crystal	system	functional	remark	binding energy to the surface (negative if bound) [eV]
α-cristobalite SiO<sub>2</sub>(101) (4.9 single silanols per nm²) with adsorbed SiH<sub>4</sub>	molecular adsorption, coverage 0.61 nm⁻²	RPA+rSE@PBEsol//r2SCAN+rVV10	not checked against measurements	-0.20